| formula | symmetry | system | functional | result |
|---|---|---|---|---|
| MnNbC2 | P63/mmc | - | MACE-MPA-0 (machine-learned potential) | frequency of the lowest Γ-point optical mode (negative values denote imaginary frequencies) 90.54 cm-1 |
| Ga2AlP2As | P3m1 | - | PET-OMat-S (machine-learned potential) | bulk modulus 72 GPa |
| Cd3ZnSeTe3 | R3m | As substituting for Te (next to 1 Cd and 3 Zn), 1 in 12 | DFT-r2SCAN | length of lattice vector a 4.435 Å; lattice parameter c 44.21 Å; average of the 4 shortest interatomic distances from the doping site 2.489 Å; relative change in volume per atom -1.706 % |
| indium gallium zinc oxide | R3m | N atom occupying an O lattice site (next to 1 Ga and 3 In), 1 out of 16 | DFT-PBE | ΔE_sub 5.0 eV |